r2SCAN+rVV10 run on HfNbSe [P4/nmm, tetragonal] finished: calculated band-gap energy = 0.0 eV
r2SCAN meta-GGA run on TbPtAl₂ [Cmcm, orthorhombic] (remark: 4f levels left out) finished: calculated band-gap energy = 0.0 eV
HSE06 hybrid DFT run on cotunnite HfO₂ finished: calculated band-gap energy = 5.0 eV; vs expt.: HfO2 (phase not stated): band gap = 5.68 eV
HSE06 hybrid DFT run on ZnGa₂I₄ [P2₁, monoclinic] finished: calculated band-gap energy = 2.8 eV